First-principles data

Calculations on the (001) surface of NbPS (Immm, #71) (12.0 Å film) with r²SCAN yield a near-Fermi-level density of states (DOS, window half-width ≈ 0.2 eV) of 0.287 states/eV per atom. With r²SCAN, we obtain for the (11-20) surface of NiAl6 (R-3m) (5.6 Å film) a near-Fermi-level density of states (DOS, window half-width ≈ 0.2 eV) of 0.393 states/eV per atom.